Computed values

Crystal & Case & Functional & Remark & Distance between the attacked Sr and the leaving O [Å] & Sr–O_mol distance at the attacked Sr [Å] & Separation between the incoming molecule's O and the transferred H [Å] & r(leaving O···transferred H) [Å] \\
\hline
a-SrTiO$_{3}$ & reaction Sr-O + H2O → Sr-OH + H-O of one molecule with one Sr-O bond, at one 2.65 Å bond picked as typical, with the attacked Sr bonded to 7 O, and the leaving O to 1 Ti and 3 Sr at angles of 101°, 116° and 125° to the bond, with the molecule beside it, before it reacts & r²SCAN+rVV10 & a learned potential made the glass; other bonds change too & 4.40 & 2.45 & 1.06 & 1.39 \\